DFT results

splitting of the silicon model compound SiF3-SiH3 at the Si-Si bond by the OH⁻ anion in water, extra explicit waters: 3, etchant: 1 M, mechanism: associative / ωB97M-V/SMD//B3LYP-D4 (remark: this method missed its lab check) / electronic energy of the fourth transition state relative to the separated reactants (2 H transfers): -67.4 kJ/mol / product complex (PC) electronic energy relative to infinitely separated reactants: -254.4 kJ mol⁻¹